According to SevenNet-0 (machine-learned potential), Sr4CaBi2O2 (space group P4/mmm) has an elastic Debye temperature θD of 192.7 K.